## amorphous GaZnO_x (Ga/Zn = 5/1), Zn atom (bonded to 4 O; 2.71 Å from the defect) at an O vacancy holding two H (charge 0; as two H on metals; the missing O was bonded to 3 Ga; nearest metals Ga at 1.7 Å, Ga at 1.9 Å, Ga at 2.1 Å, Zn at 2.9 Å and Ga at 3.0 Å)
r2SCAN results
remark: such values missed their lab check; a learned potential made the glass
⁶⁷Zn NQCC (C_Q): -14.4 MHz
electric field gradient asymmetry parameter: 0.69